Simulation summary

1. C32H26N2O4 (P-1): SevenNet-0+D3(BJ) (machine-learned potential) (remark: doubtful: it relaxed to a cell whose proportions differ from the given one's by over 8%) formation energy -0.26 eV/atom
2. CrIrTe (Cmcm): optB88-vdW formation energy -0.16 eV/atom